DFT results

[DFT (r2SCAN)] a-InGaZnO₄ (cooling rate 270 K/ps), Zn atom (bonded to 4 O; 2.64 Å from the defect) at an O vacancy (charge 0; the missing O was bonded to 1 In, 1 Ga and 2 Zn; nearest metals Ga at 1.5 Å, Zn at 1.8 Å, In at 2.3 Å, Zn at 2.6 Å and Ga at 3.4 Å) (remark: such values missed their lab check; a learned potential made the glass; the structure isn't a minimum in HSE06; includes a lasting rearrangement of the glass): electric quadrupole interaction constant C_Q(⁶⁷Zn) = 42.0 MHz, ηQ = 0.85